DFT results

PBEsol on HSE06 geometries gives Ca on Al's site next to Ga on Al's site in alpha-Al2O3 (R-3c) (charge 0, spin 1/2, about C1 symmetry, nucleus: Ga with 5 O at 1.84 to 2.10 Å, part of the defect, 2.3 Å from the atom with the most spin) a ⁶⁹Ga nuclear quadrupole coupling eQV_zz/h of 22.0 MHz and a Voronoi spin population of the atom of -0.002 electrons. DFT (r2SCAN) predicts that an O atom (bonded to 2 Ga and 1 Zn; 3.45 Å from the defect) at interstitial H (charge +1; as a hydroxyl; nearest metals Ga at 2.4 Å, Ga at 2.4 Å, Ga at 2.5 Å, Ga at 2.9 Å and Zn at 3.1 Å) in amorphous oxide of Ga and Zn in the atomic ratio 5:1 (remark: such values missed their lab check; a learned potential made the glass) has a C_Q(¹⁷O) of 5.28 MHz and a quadrupole asymmetry parameter η of 0.45.